First-principles data

Task: estimate the r²SCAN result for Cs$_{2}$Rb$_{2}$IrO$_{4}$ (C2/m, #12).
Answer: volume 22.9 Å³ per atom

Q: What does r²SCAN give for Y$_{2}$ScIn$_{2}$ (Immm, #71)?
A: The volume is 27.7 Å³ per atom.

Task: estimate the r²SCAN result for Li$_{2}$PbP$_{2}$O$_{7}$ (R32, #155).
Answer: volume 14.4 Å³ per atom

Task: estimate the r²SCAN result for La$_{2}$MgZn (P4/mmm, #123).
Answer: volume 28.9 Å³ per atom

Task: estimate the r²SCAN result for Fe$_{2}$As$_{3}$P (Pm, #6).
Answer: volume 14.4 Å³ per atom

Task: estimate the r²SCAN+U result for MnBO$_{3}$ (P2$_{1}$/m, #11).
Answer: volume 9.5 Å³ per atom

Q: What does r²SCAN give for BaBiO$_{2}$F (P2$_{1}$/m, #11)?
A: The volume is 21.8 Å³ per atom.

Q: What does r²SCAN give for PdIn$_{6}$Sn$_{2}$ (Amm2, #38)?
A: The volume is 24.9 Å³ per atom.